Compound, System, Theory, Remark, Result
"free-standing Hf0.5Zr0.5O2 slab (parent phase: polar orthorhombic Pca21, orientation: (010), cation layers: 6)", "c-axis polarization, alternating hafnium and zirconium planes, H2O uptake of 3 per 27 Å² per side", PBEsol on r2SCAN+rVV10 geometries, not checked against measurements, energy relative to the bulk monoclinic (P21/c) phase and free H2O at 0 K -85.6 meV per cation; energy of the crystal that it was cut from relative to the bulk monoclinic (P21/c) phase 55.2 meV per cation
a free-standing (111) film of 5 cation layers cut from monoclinic (P21/c) ZrO2, with 1 H2O taken up on each face per 49 Å² cell, LDA on r2SCAN+rVV10 geometries, not checked against measurements, energy relative to the bulk monoclinic (P21/c) phase and free H2O at 0 K 270.4 meV per cation